Calculations on SrLa2HfO6 (R3, no. 146) with RS-DDH yield a calculated lowest direct bandgap of 6.778 eV.
With HSE, we obtain for KNaRbIrH6 (F-43m, no. 216) a calculated lowest direct bandgap of 4.906 eV.